Simulation summary

| crystal | case | functional | remark | result |
|---|---|---|---|---|
| gaseous Ti(NHMe)3 | name: tris(methylamido)titanium | ωB97M-V//ωB97X-D3(BJ) | not checked against measurements; the ion is at best metastable; a ground state's spin is unsure | adiabatic electron affinity (AEA) -0.14 eV |
| Pt (111), bare | reaction Ru(PhEt)(Et-chd) → C16H21Ru* + H* (by C-H scission; Ru(PhEt)(Et-chd) = (1-ethyl-1,4-cyclohexadiene)(ethylbenzene)ruthenium), 1.07 nm² cell | r2SCAN+rVV10 | crowded by its periodic images; its electronic state is in doubt | Bader charge on the reacting C atom in the transition state -0.16 e; Bader charge on the reacting H atom in the transition state 0.07 e |
| otherwise H-saturated Si(001)(2×1) | reaction AsH2* + H* → AsH* + H2(g) (elimination from an adsorbed fragment; the group's H leaves with the other site's H) at neighbouring atoms of two dimers in one row (Si-AsH2 and Si-H), 2.36 nm² cell | rev-vdW-DF2//r2SCAN+rVV10 | not checked against measurements | reaction energy to infinitely separated products (best site among those sampled) 1.07 eV |
| the gas-phase ion-pair formation e⁻ + GaMeBr → GaMe⁺ + Br⁻ + e⁻ | - | PBE0-D3(BJ)//ωB97X-D3(BJ) | not checked against measurements | thermodynamic threshold energy at 0 K 6.94 eV |
| zinc-blende silicon carbide | La(Si) center | DD-RSH-CAM | this charge state isn't settled | nearest-neighbor La-C distance (charge state +2) 2.30 angstrom; off-centre displacement of the La atom at charge +2 0.22 angstrom |
| 4-atom Ir cluster on the β-Si₃N₄(101̄0) surface with NH₂ and NH groups at 4.5 and 4.5 per nm², respectively | lowest form found, unreacted with the surface | r2SCAN+rVV10 | this method missed its lab check; an atom lies within the surface; a lower flat form between the capping groups may have been missed; rests on an intact structure that is metastable against reacting with the surface | binding energy per atom relative to isolated adatoms (positive = bound) 1.96 eV |
| an O vacancy in amorphous Ga2O3 | 180-atom sample no. 7, Fermi level at the conduction band minimum, against ½O2 | HSE | a learned potential made the glass; not checked against measurements; corrected for the glass's own relaxation | defect formation energy at the lowest-energy site, q = 0 2.65 eV |
| gas-phase reaction C6H5NH2 + Si(OH)3(Si(OH)3) → SiH(OH)3 + Si(OH)3(NHC6H5) | second reactant: a molecular model of an oxygen vacancy, which is an Si-Si bond; surface modeled: silica | PW6B95-D3(BJ)//ωB97X-D3(BJ) | not checked against measurements | reaction enthalpy ΔH_r (298 K) -91.4 kJ/mol |
| CH₃NC(ads) → CH₂NC(ads) + H(ads) on CoSi(100) with mixed Co/Si termination | - | r2SCAN+rVV10//rev-vdW-DF2 | not checked against measurements; the slab's lower magnetic state isn't used | reaction energy for separately adsorbed reactants and products 0.55 eV |
| amorphous mixed oxide of indium, gallium and zinc in the atomic proportions 3:1:2 | Ga atom (bonded to 4 O at 1.82 to 1.91 Å), defect-free, quenched sample 1 | HSE06 on r2SCAN geometries | such values missed their lab check; a learned potential made the glass | NQCC C_Q for Ga-71 13.1 MHz |
| a 6-atom Mo cluster on monolayer 1T-PtSe2 | - | r2SCAN+rVV10 | this method missed its lab check; reactions weren't searched for, so a lower one may exist | energy of the surface-bond-breaking configuration relative to the lowest-energy intact configuration -9.55 eV |
| chlorine-doped SnO₂ (P42/mnm) with [Cl_O] = 8.6×10²⁰ cm⁻³ (1.56% of that sublattice) | periodic array of neutral dopants, at the undoped r2SCAN lattice, site symmetry mm2, no spin-orbit coupling | HSE06 on r2SCAN geometries | this method missed its lab check; another form is close in energy, and other methods may prefer it | Fermi energy referenced to the VBM 3.887 eV; increase in the optical gap ΔE_g,opt 1.226 eV; m*_e,opt 0.358 m₀; intraband plasma frequency 1.82 eV |
| aqueous cleavage of the Si-O bond of SiF3-OSO2OH (a cluster model of SiO2 in sulfuric acid) by water (helped by H3PO4) | 3 further explicit waters, etchant at 1 mol/L, associative path | ωB97M-V/SMD//B3LYP-D4 | this method missed its lab check; in ωB97M-V/SMD it lies below a neighboring minimum, so is no barrier from that side | relative Gibbs energy of the third transition state (hydrogen transfer, 25 °C, separated reactants = 0) -53.5 kJ/mol |
| hydroxylated monoclinic HfO2(-111), with 2.3 terminal OH and 2.3 bridging OH per nm² | O atom (bonded to C, and to Hf of the surface) of intact adsorbed CF3COOH, coverage 0.76 per nm² | PBEsol ΔSCF on r2SCAN+rVV10 geometries | its lab check passed, but had no case like this; at best metastable, as a reacted form is lower; a bond of the surface opens | E_B(O 1s) (adsorbate-free surface E_vac = 0, calibrated to one experimental line) 536.37 eV; ΔE_B(O 1s) relative to the substrate line 1.02 eV |
| Si₅₂N₅₆H₁₆ supercell representing Si-rich amorphous SiN:H with 13 at% H | one H2O molecule, at one cell's bottleneck, in a ring of 8 Si and 6 N atoms, centred 1.73 Å from the nearest atom of the undisturbed glass, closest contact H to H 1.19 Å | transition-state theory on r2SCAN+rVV10 | not checked against measurements; the glass is a bond-switching model; may hold only below about 10^4 Pa; for the intact gas, which may also react with the glass; uncertain by an order of magnitude or more; a real film may be far more permeable | log₁₀[P/(mol m⁻¹ s⁻¹ Pa⁻¹)] (that cell, dilute gas, 25 °C) -88.0 |
| Hf(OH)₃–NHHf(OH)₃ in aqueous solution | before any attack on the bond shown by the dash | ωB97M-V/SMD//B3LYP-D4 | - | Hf–N(leaving group) Wiberg bond index 0.90; central Hf atomic charge (IAO) 1.81 e; leaving-nitrogen IAO charge -1.08 e; HOMO energy -9.522 eV; ε_LUMO (orbital may be diffuse) 0.523 eV |